DFT results

r²SCAN run on added hydrogen atom in amorphous Ti₄₂C₁₇N₄₁, in one cell, at the highest saddle of the easiest endless path, with nearby atoms C 1.11, Ti 1.81, C 1.85 Å away, without zero-point energy (remark: not checked against measurements; for H in metallic glasses such barriers are mostly above the measured ones; a learned potential made the glass) finished: activation energy of permeation (per atom, from H2 gas) = 1.04 eV, activation energy of diffusion = 1.69 eV
r²SCAN run on added boron atom in amorphous Al₆₀Ti₄₀, in one cell, at the highest saddle of the easiest endless path, with nearby atoms Al 2.01, Ti 2.05, Ti 2.17, Al 2.25, Ti 2.31 Å away, without zero-point energy (remark: not checked against measurements; a learned potential made the glass) finished: activation energy of permeation (per atom, from α-rhombohedral B) = 1.03 eV, activation energy of diffusion = 1.91 eV
RPBE on rescaled r2SCAN geometries run on added carbon atom in amorphous Ti₄₂C₁₇N₄₁, in one cell, at the highest saddle of the easiest endless path, with nearby atoms N 2.03, Ti 2.05, Ti 2.08, Ti 2.10, Ti 2.21, N 2.27, Ti 2.30 Å away, without zero-point energy (remark: not checked against measurements; an unconverged hop may be higher; exchange with the host's own atoms wasn't searched, and may be easier; for H in metallic glasses such barriers are mostly above the measured ones; a learned potential made the glass) finished: activation energy of permeation (per atom, from diamond) = 3.23 eV
RPBE on rescaled r2SCAN geometries run on an extra H atom in amorphous Cu60Zr40, in one cell, at the highest saddle of the easiest endless path, with nearby atoms Cu 1.62, Zr 1.97, Zr 1.98, Zr 2.46 Å away, without zero-point energy (remark: the same calculation in r2SCAN missed its lab check on diffusion barriers; for H in metallic glasses such barriers are mostly above the measured ones; a learned potential made the glass) finished: activation energy of permeation (per atom, from H2 gas) = 0.09 eV, activation energy of diffusion = 0.75 eV
r²SCAN run on added nitrogen atom in amorphous W₂C, in one cell, at the highest saddle of the easiest endless path, with nearby atoms W 2.04, W 2.05, W 2.07, W 2.32, W 2.37, W 2.56 Å away, without zero-point energy (remark: not checked against measurements; for H in metallic glasses such barriers are mostly above the measured ones; a learned potential made the glass) finished: activation energy of permeation (per atom, from N2 gas) = 1.65 eV
r²SCAN run on added hydrogen atom in amorphous Ru₇₂B₂₈, in one cell, at the highest saddle of the easiest endless path, with nearby atoms Ru 1.71, Ru 1.74, Ru 1.76, B 1.93 Å away, without zero-point energy (remark: this method missed its lab check on diffusion barriers; for H in metallic glasses such barriers are mostly above the measured ones; a learned potential made the glass) finished: activation energy of permeation (per atom, from H2 gas) = 0.66 eV, activation energy of diffusion = 0.66 eV
r²SCAN run on added helium atom in amorphous W₂N, one amorphous cell, bottleneck saddle of the minimum-barrier percolation path, W 1.85 Å, W 2.04 Å, N 2.27 Å nearby, zero-point energy excluded (remark: not checked against measurements; for H in metallic glasses such barriers are mostly above the measured ones; a learned potential made the glass) finished: activation energy of permeation (per atom, from He gas) = 4.01 eV, activation energy of diffusion = 2.83 eV
r²SCAN run on added argon atom in amorphous Ti₃₅Al₁₅N₅₀, in one cell, at the highest saddle of the easiest endless path, with nearby atoms Ti 2.20, Al 2.32, Ti 2.33, N 2.41 Å away, without zero-point energy (remark: not checked against measurements; for H in metallic glasses such barriers are mostly above the measured ones; a learned potential made the glass) finished: activation energy of permeation (per atom, from Ar gas) = 7.76 eV
RPBE on rescaled r2SCAN geometries run on an extra Cl atom in amorphous W2C, in one cell, at the highest saddle of the easiest endless path, with nearby atoms W 2.26, W 2.32, W 2.36, W 2.43, C 2.58 Å away, without zero-point energy (remark: not checked against measurements; the glass itself settled at a saddle, which makes this unsure; for H in metallic glasses such barriers are mostly above the measured ones; a learned potential made the glass) finished: activation energy of permeation (per atom, from Cl2 gas) = 6.08 eV
PBEsol on rescaled r2SCAN geometries run on an extra O atom in amorphous Ti47N33O20, in one cell, at the highest saddle of the easiest endless path, with nearby atoms Ti 2.02, Ti 2.02, Ti 2.28 Å away, without zero-point energy (remark: not checked against measurements; a cell of the glass isn't fully settled; the settled glass's own saddles weren't calculated, which makes the barrier unsure; one hop may have a higher saddle; exchange with the host's own atoms wasn't searched, and may be easier; for H in metallic glasses such barriers are mostly above the measured ones; a learned potential made the glass) finished: activation energy of permeation (per atom, from triplet O2 gas) = -2.23 eV
PBEsol on rescaled r2SCAN geometries run on added fluorine atom in amorphous W₆₄B₂₀N₁₆, average over simulation cells, zero-point energy not included (remark: not checked against measurements; one hop may have a higher saddle; a cell of the glass isn't fully settled; the settled glass's own saddles weren't calculated, which makes the barrier unsure; an unconverged hop may be higher; leaves out a cell with no converged saddle; for H in metallic glasses such barriers are mostly above the measured ones; a learned potential made the glass) finished: activation energy of permeation (per atom, from F2 gas) = 0.76 eV
RPBE on rescaled r2SCAN geometries run on added sulfur atom in amorphous Ti₃₅Al₁₅N₅₀, average over simulation cells, zero-point energy not included (remark: not checked against measurements; the glass itself settled at a saddle, which makes this unsure; an unconverged hop may be higher; one hop may have a higher saddle; for H in metallic glasses such barriers are mostly above the measured ones; a learned potential made the glass) finished: activation energy of permeation (per atom, from triplet S2 gas) = 2.08 eV